Compound; Symmetry; Case; experiment; Theory; Remark; Result
In2SbBi; P4mm; +2.25% biaxial strain in the (001) plane; -; PBE+D3(BJ); -; "a-axis length 5.002 Å; cell parameter along the c axis 13.83 Å; mass per unit volume 8.068 g/cc; average nearest-neighbour interatomic distance 3.090 Å; shortest Sb nearest-neighbour distance 3.049 Å; maximum first-shell bond length around antimony 3.076 Å"
CdAgPO4; Cmcm; -1.5% biaxial strain in the (001) plane; -; DFT (PBEsol); -; calculated VBM–CBM gap 0.98 eV
calcium titanium oxide; I4/mcm; on the lattice of SrTiO3; -; DFT (PBEsol); -; "average nearest-neighbour interatomic distance 2.072 Å; average Ca-site bond length (12 nearest neighbors) 2.764 Å"
TaNb2C3; P-3m1; on the lattice of TaNb2N3; -; DFT (PBE); -; density of states within about 0.2 eV of the Fermi energy 0.328 states/eV per atom
MnFePtPd; Pmmm; -; -; DFT-LDA; not the ground state; volume per atom 12.9 Å³ per atom
Lu3V3C5; P63/mmc; -; -; DFT (PBE); -; formation energy per atom -0.33 eV/atom
2H-tungsten(IV) selenide; -; -; refractive index = 4.5 (at 589 nm, only one index listed); PBE+D3(BJ); -; "softest optical mode frequency at q = 0 (negative if unstable) 26.56 cm-1; average ε∞ 13.09; direction-averaged n(0) 3.618"
CuSn3O4; P4mm; at 6 GPa; -; r²SCAN+rVV10; -; density of states within about 0.2 eV of the Fermi energy 0.201 states/eV per atom
ordered Cd0.5Zn0.5C2N2S2; I-4; +2.4% uniaxial strain along [001], other dimensions held; -; DFT (PBEsol); doubtful; electron effective mass 2.60 mₑ
ordered Mg0.25Cd0.25Zn0.5S; P3m1; -1% biaxial strain in the (0001) plane; -; hybrid DFT (HSE06); -; calculated lowest direct band-gap energy E_dir 2.645 eV
TiSiC2; P3m1; -2.4% biaxial strain in the (0001) plane; -; RPBE; doubtful; electron effective mass 0.41 mₑ
LaVSe4; P-6m2; -; -; r²SCAN+rVV10; -; volume per atom 26.1 Å³ per atom
CuPt-ordered GaP0.5As0.5; -; -1% uniaxial strain along [11-20]; -; GFN1-xTB (tight binding); -; volume per atom 23.1 Å³ per atom
B1 zinc(II) oxide; -; -; -; DFT (PBE); -; highest Γ-point phonon frequency of the simulation cell 483.9 cm-1
niobium(IV) selenide; -; freestanding sheet; -; DFT (r2SCAN); -; electron work function 5.69 eV
monoclinic hafnium dioxide; P2_1/c; -; -; AM05; doubtful: it includes the strain energy of another functional's geometry; ΔE (vs. C2/m phase) -66.70 meV atom⁻¹
SrMn2O4; C2/c; +1.5% uniaxial strain along [100]; -; DFT (PBE); -; "maximum first-shell bond length around manganese 1.903 Å; mean transverse strain ε_trans -0.545 %"
InGa3Al2N6; Cm; -; -; HSE06@PBE; -; calculated VBM–CBM gap 3.05 eV
RuNiGe2; P2_1/m; +1.2% biaxial strain in the (001) plane; -; rSCAN; -; volume per atom 14.3 Å³ per atom
VPtSi; F-43m; on the lattice of VCoSi; -; DFT-LDA; -; magnetic moment 0.00 μB/atom
Mn5CdS; P4/mmm; -; -; MACE-MPA-0 (machine-learned potential); -; volume per atom 13.9 Å³ per atom
TiCoIrAl; P4mm; -; -; DFT (PBE); -; magnetic moment 0.26 μB/atom
Cd2CrO4; I4/mmm; at 5 GPa; -; DFT (PBE); -; "density of states within about 0.2 eV of the Fermi energy 0.320 states/eV per atom; spin polarization ratio near the Fermi energy 86.63 %; largest on-site spin moment 1.795 μ_B"
ordered Ba0.75Sr0.25MoO4; P1; -; -; HSE06@PBE; -; calculated lowest direct band-gap energy E_dir 5.832 eV